DFT results

Q: What does DFT (LDA) give for Co3GePtSi (space group Pm)?
A: The net magnetic moment μ is 0.19 μ_B/atom.